Calculated properties

At the r²SCAN+rVV10 level, P42/nmc tetragonal ZrO2:(V,N), V on 6.25% of cation sites, N on 3.12% of anion sites (zero external stress, random alloy modelled by one Zr30V2O62N2 SQS) (remark: not checked against measurements) shows a bulk modulus (Voigt–Reuss–Hill average) of 196 GPa and a shear modulus G (VRH) of 59 GPa.

According to optB88-vdW//rev-vdW-DF2, the reaction Ru(acac)3(g) + 4 Al(CH3CH(CH2)CH3)3(g) → RuAl(s) + 3 Al(CH3CH(CH2)CH3)2(acac)(g) + 6 CH3C(CH2)CH3(g) + 3 H2(g) (acac: acetylacetonate) (remark: this method missed its lab check, putting depositions too far uphill) has a ΔE_rxn (electronic) of -4.02 eV, a ΔG at 200 °C with each gas at 1 bar of -9.60 eV, a ΔG at 300 °C with each gas at 1 bar of -10.59 eV and a ΔG at 400 °C with each gas at 1 bar of -11.58 eV.

According to LC-ωPBE-D3(BJ)/SMD//B3LYP-D4 with no outer waters, the aqueous conversion of [Mn(H3SiO4)(OH)(H2O)4] (octahedral, sextet, ligand bound by 1 O, protonated at O ×3) to [Mn(H3SiO4)(OH)(H2O)2] (tetrahedral, sextet, ligand bound by 1 O, protonated at O ×3) (balanced by liquid water; ligand, in any protonation state: silicate) (remark: not checked against measurements) has a standard free energy change ΔG° at 25 °C of 2.5 kJ mol⁻¹.

At the ωB97X-D3(BJ) level, the gas-phase proton-transfer reaction IrF6 + CH3SH → Ir(CH3S)F5 + HF shows a transition-state entropy at 298 K and 1 bar (relative to the separated reactants, quartet path, step 2 of 2) of -119.6 J/(mol K) and a zero-point contribution to the transition-state enthalpy (relative to the separated reactants, quartet path, step 2 of 2) of 0.7 kJ/mol.

At the RPBE//r²SCAN+rVV10 level, the reaction HBr(g) → HBr(surface, split or whole) on HBr-treated Al2O3(0001) (alpha phase, bare before treatment, 7.3 molecules adsorbed per nm²) (surface unit cell of 1.37 nm²) (remark: not checked against measurements; a rebuilt layer, which a real surface needn't reach) shows a mean energy of reaction for raising the coverage from 5.1 per nm² to this value of 0.03 eV.

According to r2SCAN, Ta on Hf's site near the interface of monoclinic HfO2(001) on amorphous SiO2 (1.0 Å from interface 2 on the m-HfO2 side, 7-fold O-coordinated site) (remark: one site in one model; the same calculation in HSE06 missed its lab check) has an effective U for charge state 0 of 0.67 eV.

At the HSE06 level, the point defect C(N) in h-BN (space group P6_3/mmc, No. 194) (overall spin moment 1 μB when the defect charge is 0, 0 μB when it is -1) (remark: such energies were too low in their lab check) shows a vertical transition energy for radiative electron capture, initial charge state 0 of 2.70 eV, a vertical photoionization energy for electron emission from charge state -1 of 3.53 eV, a vertical transition energy for radiative hole capture, initial charge state -1 of 2.01 eV and a vertical optical transition energy for hole ionization at q = 0 of 2.85 eV.

At the r²SCAN on HSE06 geometries level, B on C's site next to B on Si's site in 3C-SiC (space group F-43m) (3C polytype, charge +1, spin 1/2, about Cs symmetry, nucleus: Si with 3 C at 1.87 to 1.90 Å and 1 B at 1.93 Å, 1.93 Å from the atom with the most spin) (remark: probably depends on the cell's size; the isotropic part lacks core polarization) shows an isotropic hyperfine interaction with the ²⁹Si nucleus of 16.2 MHz and a ²⁹Si anisotropic hyperfine parameter b (with A∥ = a + 2b) of 0.74 MHz.

According to RPBE on rescaled r²SCAN geometries, an isolated [100] wire in vacuum, 0.98 nm in diameter, of Rh (space group Fm-3m, No. 225) (temperature 300 K, axial current flow, 21 atoms in the 1D unit cell) (remark: not checked against measurements; functionals differ widely on its moments) has a G_ball (ΔE_F = +0.2 eV) of 13.7 G₀.

At the rev-vdW-DF2 on r²SCAN+rVV10 geometries level, the reaction Si-N + HCl → Si-Cl + H-N of one molecule with one Si-N bond in non-crystalline Hf2Si2O5N2 (via the lowest-energy TS located among the bonds studied) (remark: barely checked against measurements; a learned potential made the glass; probably about 0.2 eV too low, to judge by coupled cluster on molecules; the search is unsure in glasses with a metal; the molecule may have easier ways to react; the attacked bond doesn't fully break; includes the molecule's move from another atom, where it may react more easily) shows an E_TS − E(lowest state of the molecule beside the bond) of 0.52 eV.

According to r²SCAN on HSE06 geometries, the Ge(Si)–Mg(Si) complex in α-quartz SiO2 (space group P3_221, No. 154) (charge -1, spin 1/2, about C1 symmetry, nucleus: Si with 4 O at 1.61 to 1.63 Å, 3.76 Å from the atom with the most spin) (remark: HSE06, which gave the structure, may spread the hole too far; the isotropic part lacks core polarization) has an isotropic hyperfine interaction with the ²⁹Si nucleus of 20.5 MHz and a ²⁹Si anisotropic hyperfine parameter b (with A∥ = a + 2b) of -1.33 MHz.

According to HSE06, a Ge vacancy near the interface of SiO2 on Si0.5Ge0.5(001) strained to Si (9.0 Å into the Si0.5Ge0.5 from interface 2, at a site bonded to 2 Ge + 2 Si) (remark: one site in one model; shallow levels aren't counted; a nearby site is lower; a lower state of another sort isn't counted) has a lowest-energy charge state with the Fermi level at the Si0.5Ge0.5 valence band edge of 0.00 e and a stable charge state at the CBM of Si0.5Ge0.5 of -2 e.

According to r2SCAN, P21/c ZrO2 with 6.25% of the cations replaced by Sr and 6.25% by W (zero external stress, random alloy modelled by one Zr28Sr2W2O64 SQS) (remark: not checked against measurements) has a smallest pseudocubic lattice constant of 5.177 Å, a b_pc (a_pc ≤ b_pc ≤ c_pc) of 5.244 Å and a longest cell edge in the pseudocubic setting of 5.352 Å.

At the HSE06 (partly with r²SCAN force constants) + T-matrix and Boltzmann transport level, the point defect Pd(Ga) in β-Ga2O3 (octahedral Ga site, +1 charge state, free-carrier scattering neglected, directionally averaged) (remark: the same calculation in r2SCAN missed its lab check on dopants that give free carriers; the defect's scattering is probably a little low) shows a lattice thermal conductivity κ_L (300 K, 1e17 defects/cm³) of 16.2 W/(m·K), a k_L (300 K, defect conc. 1e18 cm⁻³) of 16.2 W/(m·K), a lattice thermal conductivity κ_l (300 K, 1e19 defects/cm³) of 16.2 W/(m·K), a phonon thermal conductivity at 300 K and a defect density of 1 × 10²⁰ cm⁻³ of 15.5 W/(m·K) and a phononic thermal conductivity at 300 K with 1 × 10²¹ defects per cubic centimetre of 11.7 W/(m·K).

According to DD-r²SCAN, the C(O)–S(O) complex in m-HfO2 (most stable configuration of each charge state) (remark: not checked against measurements) has a lowest eigenvalue of the elastic dipole tensor in charge state 0 (positive for lattice expansion) of 2.3 eV, a median of the three elastic dipole tensor eigenvalues for the defect with charge 0 (positive when the crystal tends to expand) of 5.9 eV and a largest eigenvalue of the defect force-dipole tensor at charge 0 (positive when the defect expands the lattice) of 25.5 eV.

At the r²SCAN with a full core hole level, an O atom (of a hydroxyl; neighbours In at 2.23 Å (which has 5 O), In at 2.31 Å (5 O), In at 2.38 Å (5 O); H at 0.980 Å; 0.98 Å from the defect) at interstitial H (charge +1; as a hydroxyl; nearest metals In at 2.6 Å, In at 2.7 Å, In at 2.8 Å, In at 2.9 Å and In at 2.9 Å) in amorphous In2O3 (a-In2O3) (remark: such values missed their lab check; a learned potential made the glass) shows an O K-edge absorption onset shift relative to the same atom without the defect of 2.24 eV and a defect-induced shift of the same atom's O K-edge absorption centroid of 0.98 eV.

At the ωB97M-V//r²SCAN+rVV10 level, the etch reaction MgCl2(s) + 2 CH3COOH(g) → Mg(CH3COO)2(g) + 2 HCl(g) of bulk solid phase of MgCl2 (space group R-3m) (remark: only r2SCAN+rVV10 has a lab check's verdict) shows an overall ΔE per removed atom of 2.23 eV.

According to PW6B95-D3(BJ)//ωB97X-D3(BJ), the reaction of Ir(hfac)(CO)2 with Al(CH3)3 in the gas phase to give Ir(CH3)(CO)2 and Al(hfac)(CH3)2 (hfac: hexafluoroacetylacetonate) (remark: not checked against measurements) has a ΔH_r(T = 298 K) of -18.9 kJ mol⁻¹.

At the rev-vdW-DF2 level, the reaction Cu(cod)* → Cu* + cod* on Al/Cu-terminated η2-CuAl(001) (axes b < c < a) (cod: 1,5-cyclooctadiene) shows a Cu-C bond length in the transition state (breaking bond) of 4.13 Å, an abs(ν_imag) at the TS, rigid slab of 39 cm⁻¹, a q_Bader(ads) at the TS of -1.63 e and a zero-point energy correction to the forward activation energy of -0.02 eV.

At the G0W0@ωB97X-D3(BJ)//ωB97X-D3(BJ) level, gaseous Ni(EtCp)(OH) (name: (ethylcyclopentadienyl)(hydroxo)nickel) (remark: not checked against measurements) shows an ionisation energy of occupied level 7, counted from the highest, degenerate levels grouped of 9.9 eV, an ionisation energy of occupied level 8, counted from the highest, degenerate levels grouped of 10.4 eV, an ionisation energy of occupied level 9, counted from the highest, degenerate levels grouped of 10.4 eV, an ionisation energy of occupied level 10, counted from the highest, degenerate levels grouped of 10.8 eV, an ionisation energy of occupied level 11, counted from the highest, degenerate levels grouped of 11.2 eV and an ionisation energy of occupied level 12, counted from the highest, degenerate levels grouped of 11.9 eV.

At the PBEsol ΔSCF on r²SCAN+rVV10 geometries level, an N atom (in C2H6N; bonded to 2 C, and to 2 Zn of the surface) of the adsorbed product of the step SiH(NMe2)3 → SiH(NMe2)2* + NMe2* on adsorbate-free wurtzite-type ZnO(10-10) (θ = 0.75 nm⁻²) (remark: not checked against measurements; the product may have lower forms) shows a N 1s XPS chemical shift vs. gas-phase SiH[N(CH3)2]3 (N bonded to 2 C and Si) of -0.78 eV.

According to ωB97M-V/C-PCM//B3LYP-D4 with no outer waters, ligand exchange between [Ta(C2O4)(OH)4]⁻ and C2H2O4 yielding [Ta(C2O4)2(OH)2(H2O)]⁻ and H2O in aqueous solution (ligand, in any protonation state: oxalate) (remark: not checked against measurements, and ωB97M-V/SMD's mean absolute error on binding constants is 9.3 log units) has a logarithm of the equilibrium constant (log_10 K) at 25 °C of 5.8.

According to r²SCAN+rVV10 on rescaled r²SCAN geometries, the point defect P(i) in Ni2Al3 (space group P-3m1, No. 164) (P on the Al site with the host atom pushed off it, p(P2) = 1 bar, assuming no compound formation) (remark: not checked against measurements; beyond the dilute limit, so only a formal value) has a common logarithm of the equilibrium P-to-host atom ratio in solid solution at 100 °C of -0.7.

At the harmonic transition-state theory on rev-vdW-DF2 level, the reaction SiBrCH3* → CH3* + SiBr* on Mo(110) (remark: this method missed its lab check on barriers) shows a log10(k_f/s⁻¹) at 200 °C of 9.4, a log10(k_f/s⁻¹) at 300 °C of 10.0 and a log10(k_f/s⁻¹) at 400 °C of 10.5.